| Compound | Symmetry | Case | Method | Result |
|---|---|---|---|---|
| monoclinic Al4GaBP6 | Cm, #8 | +3% strain along [010], no Poisson relaxation | evGW0@r2SCAN | theoretical smallest direct gap 2.011 eV |
| monoclinic C6Br2N4S2 | P21/c, #14 | at a pressure of 6 GPa | r2SCAN+D3(BJ) | electron effective mass 1.27 m_e |